Calculated properties

compound  symmetry  case  theory  remark  mean distance from the Au site to its 4 nearest neighbours [Å]
Au2HgSnS2Te2  Fmm2  keeping the Ag2HgSnS2Te2 lattice  r²SCAN  -  2.655
Au3PSSe3  Cm  -  GGA-PBEsol  -  2.615
Au2Al2SeS3  C2  on the lattice of Ag2Al2SeS3  GGA-PBEsol  doubtful  2.632
Au2HgSiSTe3  Cm  -  GGA-PBEsol  -  2.680
Au3AsSSe3  Cm  -  GGA-PBEsol  -  2.519
BaAuNiF6  C2  -  GGA-PBEsol  -  2.145
La3AuO6  P2/m  -  r²SCAN  -  2.010